Computed values

Q: What does DFT-PBEsol give for a sheet of W3SSe5 (remark: doubtful)?
A: The ionization potential (IP) is 5.13 eV.

Task: estimate the PBE0@PBE result for a two-dimensional crystal of PbSe2Zn (in-plane ε_xx = ε_yy = +1.5%) (remark: doubtful).
Answer: ionization potential (IP) 6.87 eV

Q: What does DFT-PBEsol give for a two-dimensional crystal of ITl?
A: The ionization potential (IP) is 5.12 eV.

Task: estimate the SCAN result for a sheet of W2MoTe2SSe3 (-1.5% biaxial strain in its plane) (remark: doubtful).
Answer: ionization potential (IP) 5.04 eV

Task: estimate the HSE06@PBE result for a sheet of Hf2ZrS3Se3.
Answer: ionization potential (IP) 6.20 eV

Task: estimate the PBE+D3(BJ)-ATM result for a two-dimensional crystal of Au2O4S.
Answer: ionization potential (IP) 5.84 eV

Task: estimate the DFT-r2SCAN result for a two-dimensional crystal of Bi2SeTe2 (remark: doubtful).
Answer: ionization potential (IP) 6.12 eV

Q: What does rSCAN give for a sheet of ZrSSe (on the lattice of PtSSe)?
A: The ionization potential (IP) is 5.93 eV.

Q: What does DFT-PBEsol give for a two-dimensional crystal of S3Sb2 (in-plane ε_xx = ε_yy = -0.75%)?
A: The ionization potential (IP) is 5.35 eV.

Q: What does DFT-PBE give for a sheet of BiSbSTe2?
A: The ionization potential (IP) is 5.13 eV.

Q: What does DFT-PBEsol give for a two-dimensional crystal of ordered Mg0.5Cd0.5Cl2?
A: The ionization potential (IP) is 7.87 eV.

Task: estimate the HSE06@PBE result for a sheet of HfSTe (remark: doubtful).
Answer: ionization potential (IP) 5.56 eV